DFT results

Crystal & Space group & Case & Functional & Remark & Result \\
\hline
bare W(110) & - & surface W atom (bonded to 10 W, and to Cl of the adsorbate; level with the adsorbate-free surface's top heavy atom; one of 6 alike) beside the adsorbed product of the step TiCl2* → TiCl* + Cl* (earlier: TiCl4 dissociates at its bond to Cl, then the fragment gives Cl to the face), coverage 0.88 per nm² & r2SCAN on r2SCAN+rVV10 geometries & the product may have lower forms & Bader charge on W in the ground state 0.15 e; final-state Bader charge of W, including the core-hole charge -0.42 e; initial-state ΔBE(W 4f7/2) range across like atoms (max − min) 0.06 eV \\
RhAl & Pm$\bar{3}$m, #221 & W diffusion via vacancies, Rh-site substitutional–vacancy pair, vacancy also on the Rh site & r2SCAN & - & Q$_{B}$(W, TS) from Bader charge analysis -1.38 e; magnetic moment of W at the transition state 0 μB; saddle-point relaxation volume 3.7 Å³; closest W-Al contact in the saddle-point configuration 2.43 angstrom \\